| Crystal | Space group | System | Theory | Remark | Result |
|---|---|---|---|---|---|
| Li15Hf8N16 | P3m1 | - | r2SCAN | - | ρ 7.40 g cm⁻³; decomposition energy ΔE_d (compound minus competing phases) 35 meV per atom; energy of cohesion 5.21 eV per atom; DOS at the Fermi level 0.20 per eV per atom |
| NiTiTeO6 | P312 | (0001) surface, slab: large | the study of adsorption in HSE06+D4 (starting from r2SCAN's structures) | - | ΔE_ads(OH) at the HSE06-D4 level 1.52 eV |
| Y2Zr5O13 | P1 | - | r2SCAN | - | volume per atom 12 A^3/atom |
| LiLa7Ta7IO32 | P1 | - | r2SCANh | - | ΔE_f -3.2 eV per atom |
| LiCaB9 | C2/m | (1 1 -2) surface plane | r2SCAN | - | valence band maximum below the vacuum level 3.6 eV |
| CsY4SnS4 | R-3m | - | r2SCAN | - | specific surface energy of the easiest face in its most favourable termination 0.37 J/m²; work function ϕ of the energetically favoured termination of the easiest-to-form crystal face 1.92 eV |
| Ca3O | P-3m1 | no spin | r2SCAN | - | ΔE_f -1.5 eV per atom |
| Fe2ZrGa | Fm-3m | - | r2SCAN | the magnetic order is undecided | site magnetic moment (max.) 2.80 μ_B; saturation magnetization 0.92 T; abs(P(E_F)) 44 %; energy change from FM to the most stable non-FM ordering 1 meV per magnetic atom |